First-principles data

triclinic CuP15 (space group P-1) by r²SCAN → total magnetic moment per atom 0.0 μB/atom
tetragonal ZnBeF4 (space group I41/a) by r²SCAN → total magnetic moment per atom 0.0 μB/atom
C49 HfGe2 by r²SCAN → total magnetic moment per atom 0.0 μB/atom
Ta36AgSi17C18 (space group P-6m2) by r²SCAN → total magnetic moment per atom 0.0 μB/atom
CrO(PO4) (space group Pnma) by r²SCAN → total magnetic moment per atom 0.0 μB/atom
monoclinic CsYCu2OI4 (space group P2/m) by r²SCAN → total magnetic moment per atom 0.0 μB/atom
rhombohedral Al2S3 (space group R3m) by vdW-DF3-opt2 → total magnetic moment per atom 0.0 μB/atom
GaAl3Sb4 (space group R3m) by r²SCAN+rVV10 → total magnetic moment per atom 0.0 μB/atom
cubic SrNbO3 by r²SCAN → total magnetic moment per atom 0.0 μB/atom
tetragonal V7Mn6Fe2 (space group I4/mmm) by r²SCAN → total magnetic moment per atom 0.3 μB/atom
monoclinic TlSc5O8 (space group C2/m) by r²SCAN → total magnetic moment per atom 0.0 μB/atom
rhombohedral MoB2S4 (space group R3) by r²SCAN+rVV10 → total magnetic moment per atom 0.0 μB/atom
Ac16Ga8AsN23 (space group P2) by r²SCAN+rVV10 → total magnetic moment per atom 0.0 μB/atom
tetragonal Pt6SnBi (space group P4mm) by r²SCAN → total magnetic moment per atom 0.0 μB/atom
triclinic Sr2MnGe3(PO4)6 (space group P1) by r²SCANh (remark: the magnetic order is undecided) → total magnetic moment per atom 0.1 μB/atom
rhombohedral Ta6In3C4 (space group R-3m) by r²SCAN → total magnetic moment per atom 0.0 μB/atom
orthorhombic Mg5Zn2AlSbTe7 (space group Pmm2) by r²SCAN+rVV10 → total magnetic moment per atom 0.0 μB/atom
monoclinic Cu16ZnGa6ZrB8S32 (space group C2) by r²SCANh → total magnetic moment per atom 0.0 μB/atom
B3PS3 (space group C2221) by r²SCAN → total magnetic moment per atom 0.0 μB/atom
tetragonal Ba6Ti4O13(O2) (space group P4/nmm) by r²SCAN+U+rVV10 → total magnetic moment per atom 0.0 μB/atom
monoclinic MgWN2 (space group P21/m) by r²SCAN+rVV10 → total magnetic moment per atom 0.0 μB/atom
cubic LiCo4P12 (space group Im-3) by r²SCAN → total magnetic moment per atom 0.0 μB/atom
triclinic GdCuGe24Si32P5H (space group P1) by HSEsol (remark: the magnetic order is undecided) → total magnetic moment per atom 0.1 μB/atom
Ni2SiP (space group Pnma) by r²SCAN → total magnetic moment per atom 0.0 μB/atom
rhombohedral Co3AlSi4 (space group R-3m) by r²SCAN → total magnetic moment per atom 0.0 μB/atom
tetragonal Rb2ZnSiSe4 (space group I-42m) by r²SCAN+rVV10 → total magnetic moment per atom 0.0 μB/atom
hexagonal Sc2MoC2Cl (space group P63/mmc) by r²SCAN → total magnetic moment per atom 0.0 μB/atom
HfZr2C3 (space group C2/m) by r²SCAN → total magnetic moment per atom 0.0 μB/atom
trigonal Mg6Ni3Zn2InSb3Te6 (space group P3m1) by r²SCAN → total magnetic moment per atom 0.0 μB/atom
orthorhombic SrGa2SeS3 (space group Fddd) by r²SCAN → total magnetic moment per atom 0.0 μB/atom
Ti16N17 (space group P-6m2) by r²SCAN → total magnetic moment per atom 0.0 μB/atom
LiInO2 (space group P2) by r²SCAN → total magnetic moment per atom 0.0 μB/atom